Simulation summary

Q: What does r²SCAN+rVV10 give for Tm2(C2O4)3·6H2O in P-1?
A: The hole effective mass along a direction 12° from [1−10] is 5.2 m0 and the hole effective mass along a direction 16° from [110] is 21 m0.

Q: What does r2SCAN meta-GGA give for RbNa2CuO2 in I4mm?
A: The hole effective mass in the ab plane is 8.9 m0 and the mh* along c is 1.8 m0.

Task: estimate the r²SCAN+rVV10 result for Rb2TcBr2Cl4 in I4/mmm.
Answer: hole effective mass in the ab plane 2.2 m0 and mh* along c 8.2 m0

Task: estimate the r²SCAN+rVV10 result for C11H10Cl2N2 in Cc.
Answer: m* of holes at 7° from the a-axis 5.0 m0, mh* (∥ b) 15 m0 and hole effective mass at 7° from the normal to the ab plane 16 m0